First-principles data

[HSE06+D3(BJ)] triclinic Be₂H₃BO₅ (P1): calculated widest DOS gap near the Fermi level E_F = 7.503 eV, calculated HOMO-LUMO gap = 7.503 eV
[hybrid DFT (HSE06)] YPt4Ge (Pmma), (001) surface, 6.8 Å film (remark: doubtful): electronic DOS in a window of about ±0.2 eV centered on the Fermi energy = 0.331 states/eV per atom
[HSE12s] monoclinic BaSF (C2/m), (100) face, film thickness 5.9 Å: electron affinity (EA) = 1.16 eV
[DFT (r2SCAN)] hexagonal Ta₂Nb₂MoP₅ (P-6m2), neutral interstitial molybdenum (Moᵢ), supercell size: 30 atoms: electronic DOS in a window of about ±0.4 eV centered on the Fermi energy = 0.393 states/eV per atom
[DFT (PBEsol)] Co6AlGe (P4/mmm), neutral Co vacancy (site 3 of 3), 32-atom cell, from the pure elements: energy of formation = 0.57 eV
[r2SCAN+D4] triclinic KHSeO₃ (P-1), (110) face, film thickness 10.0 Å: IP = 6.74 eV
[mBEEF] trigonal Ru₂RhAl₃ (P-3m1), (10-10) face, film thickness 10.9 Å: E_vac − E_F = 4.55 eV
[DFT (PBEsol)] mullite-type Bi₂Fe₄O₉, oxygen-site fluorine (FO) (site 3 of 4), 1/18 substitution (remark: not the ground state): calculated HOMO-LUMO gap = 0.000 eV
[hybrid DFT (HSE06)] cubic Ca₂AuGa (Fm-3m), (110) face, film thickness 7.6 Å (remark: doubtful): electronic DOS in a window of about ±0.2 eV centered on the Fermi energy = 0.582 states/eV per atom
[DFT (LDA)] tetragonal Pd₂AgSe₄ (I4₁/amd), silver-site copper (CuAg), 1/4 substitution: electronic DOS in a window of about ±0.4 eV centered on the Fermi energy = 0.482 states/eV per atom
[r2SCAN+rVV10] TaNb4W5 (P4/mmm), neutral Nb-on-W antisite (site 2 of 3), 40-atom cell: electronic DOS in a window of about ±0.4 eV centered on the Fermi energy = 0.738 states/eV per atom
[HSE12] NbSi (P213), neutral Si vacancy, 32-atom cell: electronic DOS in a window of about ±0.4 eV centered on the Fermi energy = 0.350 states/eV per atom
[DFT (r2SCAN)] Sr2AlNbO6 (Fm-3m), Rb substituting for Sr, 1 in 8: a = 7.805 Å, mean dopant-site bond length (CN = 12) = 2.825 Å, atomic volume change ΔΩ/Ω_0 = 0.663 %
[DFT (PBEsol)] Mg2Y2Pd8Sn3Pb (Cm): volume = 17.9 Å³/atom
[r2SCAN+rVV10] tetragonal IrNiSn₄ (P4/mmm), (101) face, film thickness 3.6 Å: E_vac − E_F = 4.22 eV
[hybrid DFT (HSE06)] orthorhombic Pb₃CdS₄ (Imm2), (100) face, film thickness 10.1 Å: mean nearest-neighbour distance = 2.592 Å, slab thickness between the outermost nuclei = 8.437 Å, minimum distance between any two atoms = 2.384 Å
[DFT (r2SCAN)] NiTa₂S₆, neutral tantalum-site vacancy (VTa) in a sheet, pure-element reservoirs, 27-atom supercell: energy of formation = 6.77 eV
[SOGGA11] triclinic Ti₄CO₅ (P-1), neutral oxygen-site vacancy (VO) (site 3 of 3), pure-element reservoirs, 30-atom supercell (remark: doubtful: it includes the strain energy of another functional's geometry): energy of formation = 4.46 eV
[rVV10] monoclinic ordered GaSe₀.₇₅S₀.₂₅ (C2/m): volume = 24.9 Å³/atom
[DFT (r2SCAN)] orthorhombic Na₄TlI₅ (Immm), (100) face, film thickness 9.1 Å: electron affinity (EA) = 1.91 eV
[HSE06+D3(BJ)] monoclinic Te₃Se₄ (C2/m), neutral tellurium-site vacancy (VTe) (site 2 of 2), supercell size: 35 atoms (remark: doubtful: the k-points may have missed a band edge, or a crossing of bands): calculated HOMO-LUMO gap = 0.177 eV
[DFT (r2SCAN)] tetragonal CoAu₅ (P4/mmm), (101) face, film thickness 11.1 Å: electronic DOS in a window of about ±0.2 eV centered on the Fermi energy = 0.404 states/eV per atom, spin polarisation near the Fermi level = -21.06 %, maximum site-projected spin moment = 2.163 μ_B
[DFT (LDA)] orthorhombic ordered WS₀.₅Se₁.₅ (Imm2): calculated widest DOS gap near the Fermi level E_F = 0.931 eV, calculated HOMO-LUMO gap = 0.931 eV
[r2SCAN+SOC] tetragonal Ba₂CaMg₃ (P4/mmm): electronic DOS in a window of about ±0.4 eV centered on the Fermi energy = 0.898 states/eV per atom
[DFT (PBEsol)] tetragonal MgZn₅O₆ (P-4m2), neutral hydrogen in an interstitial position (Hᵢ), pure-element reservoirs, 48-atom supercell: energy of formation = 1.03 eV
[PET-OMat-S (machine-learned potential)] CoAu2Zn5 (I4/mmm), (100) surface, 7.9 Å film: surface energy γ = 0.98 J/m2
[DFT (r2SCAN)] tetragonal MnAgZn (P4/nmm), (110) face, film thickness 7.9 Å: surface energy γ = 1.64 J/m2
[DFT (PBEsol)] CaPb2O5 (P-1): electron effective mass m* = 0.32 mₑ
[DFT (PBEsol)] orthorhombic SiO₂ (Ama2), oxygen-site sulfur (SO) (site 1 of 3), 1/32 substitution: substitution energy = 3.65 eV
[r2SCAN+rVV10] BaCaMnTe3 (Cmcm) (remark: not the ground state): maximum site-projected spin moment = 4.457 μ_B
[M08-SO] monoclinic ordered Cd₀.₆Hg₀.₄Se₀.₄Te₀.₆ (Cm), cadmium-site vanadium (next to 4 Te), 1/9 substitution (remark: doubtful: the run may have ended in a false, metastable or unconverged electronic or spin state): calculated widest DOS gap near the Fermi level E_F = 1.686 eV, calculated HOMO-LUMO gap = 1.686 eV, net spin magnetization integrated over the cell = 1 μ_B, maximum site-projected spin moment = 2.331 μ_B
[N12] orthorhombic Rh₅Sn (Cmmm), (010) face, film thickness 11.6 Å: electronic DOS in a window of about ±0.2 eV centered on the Fermi energy = 1.353 states/eV per atom